Simulation summary

We ran r2SCAN+U on orthorhombic F4 Mn1 Zn1 [Pnc2] and found that its electron effective mass m* is 0.50 m₀.